- Y2C3N6 [C2/m], +2% strain along [010], no Poisson relaxation: PBEsol me* 0.79 m₀
- strontium bismuth tin oxide SrBi2SnO6 [R3], -2.4% (10-10) biaxial strain: PBEsol me* 1.02 m₀
- PbZnSSe [R3m]: PBEsol me* 0.60 m₀
- scheelite-type SrMoO4 [I41/a], external pressure of 8 GPa: GLLB-SC me* 3.54 m₀
- lithium tantalum bismuth oxide Li2TaBiO6 [R3]: PBEsol me* 0.76 m₀
- chalcopyrite AgAlTe2: mBJ me* 0.18 m₀
- As2Se3 [C2/m]: LDA me* 0.15 m₀; vs experiment: As2Se3 (phase not stated): electron mass 0.36 m_e
- aluminum gallium oxide AlGaO3 [C2/c]: PBEsol me* 0.32 m₀
- hexagonal WO3 [P6/mmm], under +3.38% shear between [1-100] and [0001]: r2SCAN me* 0.28 m₀; vs experiment: unstrained WO3 (P21/c): electron mass 0.9 m_e (298 K, approximate value)
- NaAlSiSe4 [I-4], at the lattice parameters of NaAlSiS4: PBEsol me* 0.36 m₀
- K3InF6 [I4/m]: HSE06 me* 0.58 m₀
- silver copper chloride Ag4CuCl5 [R3m], +2.4% (0001) biaxial strain: GFN1-xTB (tight binding) me* 0.81 m₀